{"compound": "Rh(CH2CHCHCH2)Cp adsorbed on Rh(111) precovered with 12.7 H per nm²", "system": "supercell area of 1.57 nm²", "method": "rev-vdW-DF2", "shortest bond from adsorbate Rh to surface Rh [Å]": 2.54, "closest C(ads)–Rh(surf) contact [Å]": 2.12, "maximum Rh–C bond distance in the adsorbate [Å]": 2.22, "r_max(C–C), adsorbate-internal bonds [Å]": 1.50}